Calculated properties

AuAgSn₃ (#5) (under +1.2% shear between [001] and [010]) was studied in DFT-PBEsol, where its density of states within about 0.2 eV of the Fermi level equals 0.374 states/eV per atom, its energy relative to the unstrained cell equals 0.172 meV/atom and its shear stress equals 0.198 GPa.
BiVS₄ (#10) was studied in PBE+D3(BJ) (remark: doubtful: the average over energy may be far from the value at the Fermi level itself, and can even change the other way), where its density of states within about 0.2 eV of the Fermi level equals 0.344 states/eV per atom.
Within DFT (LDA), ZrTiPd₂Si₄ (#6) ((100)-plane biaxial strain: +2%, cell clamped out of plane) is found to have a density of states within about 0.2 eV of the Fermi level of 0.322 states/eV per atom.
Au (#12) was studied in DFT-PBE, where its density of states within about 0.2 eV of the Fermi level equals 0.286 states/eV per atom and its mean Fermi velocity equals 13.73 10⁵ m/s.
Within DFT-PBEsol, SnHfGe₂ (#115) (remark: doubtful) is found to have a density of states within about 0.2 eV of the Fermi level of 0.217 states/eV per atom.
Si₅C₃ (#8) (under +0.75% shear between [001] and [010]) was studied in DFT-r2SCAN, where its density of states within about 0.2 eV of the Fermi level equals 0.100 states/eV per atom, its energy relative to the unstrained cell equals 0.302 meV/atom and its shear stress equals 1.020 GPa.
Within SCAN, HfTiIr₂Si₄ (#6) (uniaxial [010] strain of -1%) is found to have a density of states within about 0.2 eV of the Fermi level of 0.496 states/eV per atom.
HfTaSi (#38) was studied in DFT-r2SCAN, where its density of states within about 0.2 eV of the Fermi level equals 0.655 states/eV per atom.
Ru2NiAl (Fm-3m) (at 8 GPa) was studied in revPBE, where its density of states within about 0.2 eV of the Fermi level equals 1.088 states/eV per atom and its mean Fermi velocity equals 2.822 10⁵ m/s.
Ga₂AsSb (#25) was studied in DFT (LDA) (remark: doubtful), where its density of states within about 0.2 eV of the Fermi level equals 0.354 states/eV per atom and its mean Fermi velocity equals 10.51 10⁵ m/s.
Within LAK, Li₄Rh₂ZnPb (#160) is found to have a density of states within about 0.2 eV of the Fermi level of 0.295 states/eV per atom.
ZrNbN₂ (#123) (+3.6% (001) biaxial strain) was studied in DFT-PBE, where its density of states within about 0.2 eV of the Fermi level equals 0.495 states/eV per atom, its energy relative to the unstrained cell equals 50.47 meV/atom and its mean in-plane stress, positive in tension equals 18.53 GPa.
MnSe (#225) was studied in DFT-PBEsol (remark: not the ground state), where its density of states within about 0.2 eV of the Fermi level equals 0.600 states/eV per atom, its mean Fermi velocity equals 5.623 10⁵ m/s, its spin polarisation near the Fermi level equals -22.15 %, its shear modulus (Hill average) equals 37.64 GPa, its Young's modulus (Hill average) equals 92.32 GPa and its elastic constant C11 equals 134.6 GPa.
Within DFT-PBEsol, Nb₂CN (#123) (+0.5% (001) biaxial strain) is found to have a density of states within about 0.2 eV of the Fermi level of 0.432 states/eV per atom, a mean Fermi velocity of 8.013 10⁵ m/s, an energy relative to the unstrained cell of 1.059 meV/atom and a mean in-plane stress, positive in tension of 3.641 GPa.
Within DFT-PBE, Co₂Cu₃ (#166) is found to have a density of states within about 0.2 eV of the Fermi level of 0.505 states/eV per atom, a spin polarisation near the Fermi level of -38.45 % and a largest spin moment on one atom of 1.677 μB.
Zr₂CrSi₆ (#21) (-1.2% (100) biaxial strain) was studied in DFT-PBE, where its density of states within about 0.2 eV of the Fermi level equals 0.324 states/eV per atom, its energy relative to the unstrained cell equals 4.622 meV/atom and its mean in-plane stress, positive in tension equals -4.201 GPa.
Within DFT-PBEsol, TaPbSe₂ (#187) is found to have a density of states within about 0.2 eV of the Fermi level of 0.417 states/eV per atom, a mean Fermi velocity of 5.024 10⁵ m/s, a Drude plasma energy (mean over directions) of 4.352 eV, a Drude plasma energy (in the basal plane) of 5.051 eV, a Drude plasma energy (along c) of 2.405 eV and a resistivity times mean free path, ρλ (mean over directions) of 18.41 10⁻¹⁶ Ω m².
In₄PSb₃ (#156) was studied in DFT-PBE, where its density of states within about 0.2 eV of the Fermi level equals 0.050 states/eV per atom.
Within DFT (LDA), HfN (#194) is found to have a density of states within about 0.2 eV of the Fermi level of 0.272 states/eV per atom and a mean Fermi velocity of 5.137 10⁵ m/s.
Ag₅AuIn₂ (#21) (uniaxial [010] strain of +0.8%) was studied in DFT-PBE (remark: doubtful: the k-mesh, or the interpolation on it, may be too coarse), where its density of states within about 0.2 eV of the Fermi level equals 0.293 states/eV per atom.
Within DFT-PBE, CoCu₂Al₆ (#139) (3 GPa) is found to have a density of states within about 0.2 eV of the Fermi level of 0.403 states/eV per atom.
Within LAK, cubic TbH₂ (-2.25% (111) biaxial strain) (remark: not the ground state; doubtful: the cells may differ in a second way, such as a distortion that only some of them made, so their differences needn't come from the stated change) is found to have a density of states within about 0.2 eV of the Fermi level of 0.229 states/eV per atom.
KCuMoN₂ (#115) was studied in DFT-PBEsol, where its density of states within about 0.2 eV of the Fermi level equals 0.564 states/eV per atom.
Within DFT-PBE, a 2D sheet of NbS₂ is found to have a density of states within about 0.2 eV of the Fermi level of 0.590 states/eV per atom.
Within DFT-PBE, Co₃Ag₃Sn₂ (#25) is found to have a density of states within about 0.2 eV of the Fermi level of 1.038 states/eV per atom and a spin polarisation near the Fermi level of -65.45 %.
Within r²SCAN+rVV10, WPtTe₄ (#10) is found to have a density of states within about 0.2 eV of the Fermi level of 0.532 states/eV per atom.
Within DFT (LDA), CoPd₂Ni₃ (#38) is found to have a density of states within about 0.2 eV of the Fermi level of 1.445 states/eV per atom, a spin polarisation near the Fermi level of -75.02 % and a largest spin moment on one atom of 1.888 μB.
NaLaAg2Zn2 (Cm) (+0.8% uniaxial strain along [010]) was studied in DFT-PBE, where its density of states within about 0.2 eV of the Fermi level equals 0.607 states/eV per atom, its energy relative to the unstrained cell equals 0.273 meV/atom and its uniaxial stress, positive in tension equals 0.549 GPa.
Within DFT (LDA), HfZr2N3 (P-3m1) (+2.25% uniaxial strain along [0001]) is found to have a density of states within about 0.2 eV of the Fermi level of 0.321 states/eV per atom.
ScVSn₂ (#31) (ISPIN = 1) was studied in DFT-PBE, where its density of states within about 0.2 eV of the Fermi level equals 0.968 states/eV per atom.
InAlO₃ (#221) was studied in DFT-PBE, where its density of states within about 0.2 eV of the Fermi level equals 0.243 states/eV per atom.
Mo₃Ir (#25) was studied in AM05, where its density of states within about 0.2 eV of the Fermi level equals 1.032 states/eV per atom and its mean Fermi velocity equals 3.619 10⁵ m/s.